Simulation summary

CuAlNCl (P3m1); GGA-PBE; formation energy: -0.75 eV atom⁻¹
MoReS4 (Cm), sheet, 3 layers; optB88-vdW; work function Φ: 4.71 eV
Ta12Ga3Ge (Fm-3); MACE-MPA-0 (machine-learned potential); cell volume per atom: 16.7 A^3/atom
ScAl3N4 (P3m1), (11-20)-oriented surface, 4.8 Å thin film; r²SCAN; computed energy gap: 2.33 eV
1T-TaS2, selenium on the sulfur site, 1-in-18 replacement; PBE+D3(BJ); electronic DOS in a window of about ±0.4 eV centered on the Fermi energy: 0.435 states/eV per atom
PbTiO3 (R3m); GGA-PBE; ε(0): 152.2; vs expt.: PbTiO3 (P4mm): static permittivity = 200 (ceramic, approximate)
chalcopyrite MgGeAs2; SevenNet-0 (machine-learned potential); stiffness matrix element C44: 16.66 GPa; Poisson's ratio νH in the Hill approximation: 0.363; longitudinal wave velocity of the polycrystalline aggregate: 4.127 km s⁻¹; polycrystalline shear wave velocity: 1.913 km s⁻¹; ΘD (elastic): 217.8 K
Ta5Ge3 (Fmmm); WC; electronic DOS in a window of about ±0.4 eV centered on the Fermi energy: 0.378 states/eV per atom